[r2SCAN] AuGaS2 (Cc), at 600 K: median vg (heat carriers, lowest-κ direction) = 1.2 km s⁻¹, median lifetime of heat-carrying phonons along the direction of lowest thermal conductivity = 19 ps
[r2SCAN+rVV10] TiSb3S8 (R-3m, No. 166), at 300 K: median speed of the phonons responsible for heat conduction along the easiest heat-flow direction = 2.6 km s⁻¹, median lifetime of phonons carrying heat along the best-conducting direction = 22 ps